Computed values

According to r2SCAN+rVV10 with HSE06 band edges, selenium replacing sulfur in ottemannite Sn2S3 (4c site at fractional coordinates (0.28, 0.25, 0.71), growth optimized for forming this defect) has a defect formation energy E^f for a mid-gap Fermi level of 0.05 eV.
At the r2SCAN+rVV10 with HSE06 band edges level, a lanthanum vacancy in rock-salt LaP (at the allowed chemical potentials that minimize its formation energy) (remark: further charges may be stable) shows a defect formation energy E^f for a mid-gap Fermi level of 3.90 eV.
According to r2SCAN+rVV10 with HSE06 band edges, niobium replacing thorium in monoclinic Rb2 S4 Sr1 Th1 (P2/m) (at the allowed chemical potentials that minimize its formation energy) (remark: further charges may be stable) has a defect formation energy E^f for a mid-gap Fermi level of 1.54 eV.
At the r2SCAN+rVV10 with HSE06 band edges level, lithium replacing zinc in monoclinic ordered Cd0.5Zn0.5Te (Cm) (Wyck. 2a, frac. coords. 0.49 0 0.49, most defect-favoring growth limit) shows a defect formation energy E^f for a mid-gap Fermi level of -0.15 eV.
At the r2SCAN with HSE06 band edges level, interstitial Al in Al4SnO7 (Pmn21) (in the growth that favours it most) (remark: further charges may be stable) shows a defect formation energy E^f for a mid-gap Fermi level of 3.53 eV.
At the r2SCAN with HSE06 band edges level, silicon replacing aluminum in rhombohedral Al1 As1 Se1 Zn1 (R3m) (at the allowed chemical potentials that minimize its formation energy) (remark: further charges may be stable) shows a defect formation energy E^f for a mid-gap Fermi level of 0.48 eV.
At the r2SCAN+rVV10 with HSE06 band edges level, tungsten replacing tantalum in monoclinic Cu3 S8 Ta2 Tl3 (C2) (at the allowed chemical potentials that minimize its formation energy) shows a defect formation energy E^f for a mid-gap Fermi level of 0.56 eV.
According to r2SCAN with HSE06 band edges, silicon replacing boron in rhombohedral B1 Na1 S2 (R-3c) (at the allowed chemical potentials that minimize its formation energy) has a defect formation energy E^f for a mid-gap Fermi level of 2.22 eV.